Simulation summary

## solid Zr(C5H5)2(CH6B)Cl (CH6B has SMILES [BH3-]C), crystal of discrete molecules packed in P21/c, 8 f.u. in the primitive cell
rev-vdW-DF2 results
remark: this method missed its lab check on differences between like compounds; this functional's sublimation energies depend on the pseudopotentials
static sublimation energy without vibrational contributions: 119.4 kJ/mol
ΔH_subl at 298 K (est., static energy less 2RT): 114.5 kJ/mol
cohesive energy of the crystal relative to unrelaxed molecules: 123.2 kJ/mol
negative of the monomer deformation energy in the crystal (−E_def): -3.7 kJ/mol

## sublimation 1/2 Sr2(C9H19N4)4(s) → SrC18H38N8(g) (C9H19N4 has SMILES CC(=CC(C)=NN(C)C)[N-]N(C)C), crystal of discrete molecules packed in P21/c, 2 f.u. in the primitive cell
r2SCAN+rVV10//rev-vdW-DF2 results
remark: the same calculation in rev-vdW-DF2 missed its lab check on differences between like compounds
static sublimation energy without vibrational contributions: 176.7 kJ/mol
ΔH_subl at 298 K (est., static energy less 2RT): 171.7 kJ/mol

## solid Os(C7H7O)(C5H5) (C7H7O has SMILES CC([O-])=C1C=CC=C1), molecular crystal, space group P21/c, 4 formula units per primitive cell, hypothetical packing copied from the Ru analogue
r2SCAN-D4//rev-vdW-DF2 results
remark: the same calculation in rev-vdW-DF2 missed its lab check on differences between like compounds
static sublimation energy without vibrational contributions: 107.4 kJ/mol
enthalpy change on sublimation at 298 K: 101.0 kJ/mol
D4 dispersion contribution to the static sublimation energy: 58.5 kJ/mol